Computed values

Task: estimate the HSE06 on r2SCAN+rVV10 geometries result for Zn-Hf codoped zincblende Al0.75Sc0.25N with 4.17% and 4.17% of the cations replaced, respectively (zero external stress, random alloy modelled by one Al32Sc12Hf2Zn2N48 SQS) (remark: not checked against measurements).
Answer: VBM position with the wurtzite VBM as zero, anion-aligned 0.15 eV and conduction-band offset relative to the wurtzite phase, aligned at the anions -0.56 eV

Task: estimate the DFT-r2SCAN result for a substrate-free layer, 0.97 nm thick, parallel to the (010) plane of HfSi2 (hafnium disilicide) in Cmcm, #63 ([100] transport at 300 K, 6 atomic layers, two Si-terminated surfaces with an as-cut outer Si–Hf interlayer distance of 2.10 Å) (remark: not checked against measurements).
Answer: conductance per unit width in the ballistic limit 10.7 G₀/nm, area-normalized ballistic conductance 0.856 ×10¹⁵ S/m², ballistic conductance per area normalized to the bulk value 2.34 and conductivity normalised by its bulk value at the same constant τ 1.72

Task: estimate the r2SCAN on HSE06 geometries result for Al on Si's site next to Al on Si's site in Si2N2O in Cmc21 (charge -1, spin 1/2, about C1 symmetry, nucleus: Al with 1 O at 1.70 Å and 3 N at 1.81 to 1.87 Å, part of the defect, 1.87 Å from the atom with the most spin) (remark: the isotropic part lacks core polarization).
Answer: isotropic hyperfine parameter a for ²⁷Al -23.6 MHz and axial part b of the aluminum-27 hyperfine interaction (A∥ = A_iso + 2b) 0.35 MHz

Q: What does DFT-HSE06 give for a Rh_Si center in 4H-carborundum (4H polytype, charge -2, spin 3/2, on the hexagonal site of Si, about C3v symmetry, nucleus: Si with 4 C at 1.83 to 1.90 Å, 3.08 Å from the atom with the most spin, mean of 3 alike)?
A: The ∫(ρ↑ − ρ↓) dV over the atom's Voronoi cell is 0.035 electrons, the s contribution to the site's PAW-sphere spin magnetisation is 0.001 electrons, the spin-up minus spin-down p occupation in the atom's PAW sphere is 0.001 electrons and the integrated d spin density inside the atomic PAW sphere is 0.010 electrons.

Task: estimate the DFT-r2SCAN result for cubic BN (F-43m) with Zn at 1.56% of the B positions and a dopant density of 1.3 × 10²¹ /cm³ (neutral dopants in a periodic supercell, undoped r2SCAN lattice parameters, without SOC) (remark: not checked against measurements; its carriers are neither clearly free nor bound; the valence band edge is ill-defined).
Answer: shift of the lowest minority-spin VBM-derived level upon doping -0.265 eV, lowest Ev sublevel spectral weight (minority spin) 56 %, minority-spin VB edge shift (doped − undoped), second-lowest split level 0.441 eV and minority-spin spectral weight of the second-lowest VBM sublevel 41 %

Task: estimate the rev-vdW-DF2 result for the band of the bend of OH bonded to two Hf (the 4th highest in wavenumber of 5 such; one mode per cell) at the reacting site before the step O-H* + RuCp2 → O-Ru(C5H5)* + CpH on hydroxylated m-HfO2(-111) (2.3 terminal OH and 2.3 μ-OH per nm²) (slab model with a cell area of 1.3 nm²) (remark: not checked against measurements).
Answer: IIR per cell (E ⊥ surface) 61 km/mol

Task: estimate the DFT-HSE06 result for La,V-codoped polar orthorhombic HfO2 (Pca2₁) with 6.25% La and 6.25% V on the cation sites (fully relaxed (zero stress), one Hf28La2V2O64 SQS realization, single ferroelectric domain, Voigt axes 1 ∥ long lattice vector and 3 ∥ P counted from fluorite) (remark: not checked against measurements).
Answer: C44 72 GPa, C55 41 GPa and C66 71 GPa

Task: estimate the RPBE on rescaled r2SCAN geometries result for a P_i center in TiN (titanium mononitride) in Fm-3m, #225 (lowest-energy site, P kicks out N and occupies its site, P coordinated by 6 Ti and 2 N, host N displaced off-lattice, P referenced to gas-phase P2) (remark: not checked against measurements; the small cell strains the interstitial, raising its energy).
Answer: E_sol (no ZPE) 7.11 eV and solution energy including r2SCAN zero-point energy 7.18 eV

Task: estimate the r2SCAN on HSE06 geometries result for B_Al–Mg_Al in wurtzite aluminium nitride (charge 0, spin 1/2, about Cs symmetry, nucleus: N with 1 B at 1.47 Å, 2 Al at 1.90 to 1.91 Å and 1 Mg at 2.12 Å, 3.26 Å from the atom with the most spin) (remark: in a test radical the isotropic part was over 25% off the all-electron value).
Answer: ¹⁴N isotropic hyperfine coupling constant 2.65 MHz and ¹⁴N anisotropic hyperfine constant b (A∥ = a + 2b) 1.61 MHz

Task: estimate the DFT-HSE06 result for C on La's site in hexagonal La2O3 in P-3m1 (net spin 0 μB at charge -1 and 1 μB at charge -2, in a metastable form at charge -1) (remark: it has rearranged away from the named sites; one charge is never the lowest (negative U); the same atoms are lower as another defect; the host also self-traps holes; such values missed their lab check).
Answer: FWHM at 0 K of the luminescence from hole capture by a centre of charge -2 0.53 eV

Q: What does ωB97M-V/SMD//B3LYP-D4 give for Si-H cleavage by HF(aq) in SiH2(OH)-H (1 M etchant, 3 more waters treated explicitly, associative channel) (remark: this method missed its lab check; the change with temperature is unreliable)?
A: The effective activation Gibbs energy at 80 °C (maximum rise above the lowest preceding minimum, reactants included) is 72.3 kJ/mol and the common logarithm of the transition-state theory (TST) rate per bond per second in 1 molar etchant at 80 °C is 2.2.

Q: What does DFT-PBEsol give for the band of the antisymmetric N-H stretch of hydrogen-bonded NH2 bonded to Si (one mode per cell) at the reacting site after the step N-H* + SiMe3(NMe2) → N-SiMe3* + HNMe2 on NH2/NH-terminated amorphous Si3N4 (4.3 NH2/nm², 4.3 NH/nm²) (slab model with a cell area of 1.2 nm²) (remark: such values missed their lab check in r2SCAN+rVV10; one small patch, and a learned potential made the glass; the product may have lower forms)?
A: The vibrational frequency in the harmonic approximation is 3501 1/cm.

Q: What does transition-state theory on RPBE with PBEsol's prefactor give for a single Cu adatom at a square-microfacet (A-type) step on the Zr(0001) surface (remark: the same calculation in r2SCAN+rVV10 missed its lab check on barriers; the program warned about an electronic state; the slab's magnetism may be an artefact; the prefactor is assumed, and may be tenfold off)?
A: The exchange-mediated step-descent rate per path, 25 °C is 110000 s⁻¹, the exchange-mediated step-descent rate per path, 100 °C is 3.1e+06 s⁻¹, the exchange-mediated step-descent rate per path, 250 °C is 1.4e+08 s⁻¹ and the exchange-mediated step-descent rate per path, 400 °C is 1.2e+09 s⁻¹.

Task: estimate the PBEsol ΔSCF on HSE06 geometries result for a Zr atom (bonded to 6 O at 2.03 to 2.28 Å and 1 H at 2.05 Å; bonded to the added H; 5.0 Å into the amorphous Hf0.5Zr0.5O2 from the SiO2/Hf0.5Zr0.5O2 interface nearest the channel's upper face) at interstitial H (charge -1; 4.7 Å into the amorphous Hf0.5Zr0.5O2 from the SiO2/Hf0.5Zr0.5O2 interface nearest the channel's lower face) in a stack of Hf0.5Zr0.5O2/SiO2 on Si(001) (remark: atoms' shifts narrowly missed their lab check; one small model of the interface; without the defect, a final state kept from drawing electrons into an empty level; a final state kept from drawing electrons into an empty level).
Answer: Zr 3d core-level shift (CLS) referenced to the same atom in the defect-free cell -0.32 eV, Zr 3d chemical shift due to initial-state effects, relative to the same atom in the defect-free system -0.23 eV and core-hole screening contribution to the Zr 3d shift with respect to the same atom in the absence of the defect -0.09 eV

Task: estimate the RPBE-D3(0) on r2SCAN+rVV10 geometries result for one Cl atom on a suspended h-BN monolayer with a V_B whose 3 rim atoms are O-substituted (remark: r2SCAN+rVV10 missed the one such barrier measured; bonds of the sheet break open; the atom probably desorbs more easily than it passes; partly strain, at r2SCAN+rVV10's lattice constant).
Answer: energy barrier for passing through the sheet from the landing site 3.38 eV

Task: estimate the harmonic transition-state theory on optB88-vdW//rev-vdW-DF2 result for the reaction Al(CH3CH(CH2)CH3)3* → Al(CH3CH(CH2)CH3)2* + CH3CH(CH2)CH3* on Al/Ni-terminated NiAl(110) precovered with 1.2 iPr-amd per nm² (1.64 nm² cell, iPr-amd: N,N'-diisopropylacetamidinate) (remark: the same calculation in rev-vdW-DF2 missed its lab check on clean surfaces' barriers; getting through the layer probably has a higher barrier; may be too fast, as any rise to the separated fragments isn't counted).
Answer: base-10 logarithm of the reaction probability per incident gas molecule at 300 °C, if not blocked by the layer -3.5

Q: What does RPBE//r2SCAN+rVV10 give for the removal of one surface atom as H2O(g) on initially bare (110)-oriented rutile GeO2 after a surface uptake of 3.7 × 10¹⁴ HF/cm² (in-plane supercell area: 1.07 nm2) (remark: not checked against measurements; an upper bound; sensitive to the slab's thickness)?
A: The energy of removal at the most favourable site found, using surface ligands where any are needed is 2.38 eV.

Q: What does PBEsol (partly with r2SCAN force constants) + T-matrix give for a Ni_Ga center in ZB gallium(III) arsenide (q = -1, 2 unpaired spins) (remark: not checked against measurements; the defect's scattering is probably a little low; a charged defect's resonance can depend on the cell's size; leaves out scattering by the defect's spin or reorientation; from a small supercell, whose images affect the defect strongly; sensitive to a small gap between the defect's levels)?
A: The ν_res, lowest resonant scattering frequency of phonons, sharp or broad, from phase shifts is 1.2 THz.

Task: estimate the PBE0-D3(BJ)//ωB97X-D3(BJ) result for the gas-phase protolysis W(OH)2F4 + H2O → W(OH)3F3 + HF (remark: the same calculation in ωB97M-V missed its lab check on activation energies).
Answer: enthalpy of the singlet transition state relative to the separated reactants at 298 K 49.8 kJ/mol

Q: What does r2SCAN+rVV10 give for the reaction As-As + HF → As-F + H-As of one molecule with one As-As bond in vitreous As2Se3 (at one 2.52 Å bond picked as typical, with the attacked As bonded to 2 Se and 1 As, and the leaving As to 2 Se and 1 As at angles of 93° and 106° to the bond, at the transition state) (remark: a learned potential made the glass; the highest of 3 saddles; a higher saddle may lie on the way)?
A: The atoms-in-molecules (AIM) charge on the As undergoing attack is 0.56 e, the leaving As Bader charge is 0.39 e, the Bader charge on the F atom of the molecule is -0.74 e and the partial charge (Bader) on the transferred H is 0.13 e.

Task: estimate the DFT-r2SCAN result for a Ga atom (bonded to 6 O; 2.43 Å from the defect) at interstitial H (charge +1; as a hydroxyl; nearest metals Ga at 2.4 Å, Ga at 2.4 Å, Ga at 2.5 Å, Ga at 2.5 Å and Ga at 2.6 Å) in amorphous-phase Ga2O3 (remark: such values missed their lab check; a learned potential made the glass).
Answer: ⁷¹Ga QCC (C_Q) -18.4 MHz and electric field gradient asymmetry parameter 0.79

Q: What does optB88-vdW//rev-vdW-DF2 give for the reaction CH3CH(CH3)OH* → CH3CH(CH3)O* + H* on Ru(0001) precovered with 1.3 cod per nm² (1.59 nm² cell, cod: 1,5-cyclooctadiene) (remark: the same calculation in rev-vdW-DF2 missed its lab check on clean surfaces' barriers; the clean surface's cell may differ in width)?
A: The transition-state energy relative to that on the clean surface, both referenced to the gas phase is 0.00 eV.

Task: estimate the r2SCAN+rVV10 result for NO adsorbed on bare GaN(10-10) (coverage 1.01 per nm², intact).
Answer: adsorption-induced deformation energy of the surface 0.57 eV, distortion energy of the adsorbate, E_dist,ads 1.50 eV, interaction energy of the deformed adsorbate and surface -3.13 eV, nonlocal dispersion component of E_ads -0.14 eV, change in zero-point energy upon adsorption 0.06 eV and maximum harmonic frequency of the adsorbate 1034 1/cm

Q: What does RPBE on rescaled r2SCAN geometries give for a free-standing 1.14 nm thick (001) film of TaP in I41md (8 atomic layers, unlike faces with the top one Ta-terminated, with 9 O atoms/nm² adsorbed in an ordered layer on the top face, 300 K, current along the more conductive in-plane <100> axis) (remark: not checked against measurements)?
A: The conductance per unit width in the ballistic limit is 4.48 G₀/nm, the area-normalized ballistic conductance is 0.303 ×10¹⁵ S/m², the ballistic conductance per area normalized to the bulk value is 6.00 and the conductivity normalised by its bulk value at the same constant τ is 5.52.

Task: estimate the DFT (LDA) result for zinc blende BeO doped with 4.17% Zn on the cation sites (zero external stress, random alloy modelled by one Be46Zn2O48 SQS) (remark: not checked against measurements).
Answer: energy relative to the wurtzite-type (B4) structure 10.9 meV per formula unit

Q: What does DFT-HSE06 give for a Mn_Ti center in rutile (titania) (charge -1, spin 2, about D2h symmetry, nucleus: Ti with 6 O at 1.89 to 2.00 Å, 2.9 Å from the atom with the most spin, mean of 2 alike) (remark: not checked against measurements)?
A: The ⁴⁷Ti QCC is -21.8 MHz and the asymmetry parameter η is 0.65.

Q: What does DD-RSH-CAM give for a Ca_Al center in Al2SbAs in P-4m2, #115 (atomically ordered alloy)?
A: The minimum Ca–As interatomic distance in charge state +1 is 2.79 angstrom, the calcium displacement from the lattice site in the +1 charge state is 0.51 angstrom, the minimum Ca–As interatomic distance in charge state 0 is 2.75 angstrom, the calcium displacement from the lattice site in the 0 charge state is 0.50 angstrom, the minimum Ca–As interatomic distance in charge state -1 is 2.77 angstrom and the calcium displacement from the lattice site in the -1 charge state is 0.42 angstrom.

Task: estimate the optB88-vdW on rev-vdW-DF2 geometries result for an ordered monolayer of the carboxylic acid C5H10O2 (R-COOH → RCOO* + ½ H2, R = butyl) on clean Ti(0001) single-crystal surface (5.39 molecules/nm², 2 per cell) (remark: this kind of calculation missed its lab check; r2SCAN+rVV10's magnetism here may be an artefact; such changes were mostly too negative; noisy by about 0.05 eV; a carboxylate has bent over, and binds through its carbon too; without spin, though the layer may be magnetic).
Answer: overlayer-induced change in work function ΔW -1.35 eV

Q: What does DFT-r2SCAN give for an O atom (neighbours Ga at 1.82 Å (which has 4 O), In at 2.12 Å (6 O), In at 2.19 Å (5 O)) in amorphous In-Ga-Zn oxide (In:Ga:Zn = 1:2:1) (defect-free, quenched sample 8) (remark: not checked against measurements; a learned potential made the glass)?
A: The initial-state chemical shift of the O 1s binding energy from its mean in the defect-free film is -0.51 eV.

Task: estimate the r2SCAN+rVV10 result for a polar orthorhombic Hf0.5Zr0.5O2(111) thin film (space group Pca2_1) with rhodium (111) top and bottom electrodes shorted together (6 cation planes thick, ordered alloy, fcc Rh strained to fit the film, abrupt single-domain model, polarization counted from cubic fluorite, with 1/2 N added for each outermost cation at its top interface, polarized toward the top interface, planes counted from the interface that the polarization points away from) (remark: not checked against measurements).
Answer: layer-projected DOS at the Fermi energy, cation layer 1 0.053 per eV per cation, layer-projected DOS at the Fermi energy, cation layer 2 0.0030 per eV per cation, layer-projected DOS at the Fermi energy, cation layer 3 0.00014 per eV per cation, layer-projected DOS at the Fermi energy, cation layer 4 0.00013 per eV per cation, layer-projected DOS at the Fermi energy, cation layer 5 0.0025 per eV per cation and layer-projected DOS at the Fermi energy, cation layer 6 0.042 per eV per cation

Task: estimate the rev-vdW-DF2//r2SCAN+rVV10 result for the reaction I* + H* → HI(g) (recombinative desorption) at the two atoms of one dimer (Si-I and Ge-H) on otherwise H-passivated Si(001)-2×1 surface (2.36 nm² simulation cell) (remark: r2SCAN+rVV10 missed its lab check on barriers; a lower path may exist; no saddle was found).
Answer: activation energy 2.48 eV

Q: What does r2SCAN+rVV10 give for a regular Si-O bond near the interface of HfSiO4 on Si(001) (0.1 Å into the Si from interface 1, the upper (001) face of Si against HfSiO4, total charge 0, reaction: Si-O + HF → Si-F + H-O) (remark: one path at one site in one model; the end is hardly a minimum; not checked against measurements)?
A: The Ea,rev is 0.00 eV and the total-energy change from initial to final state is 1.62 eV.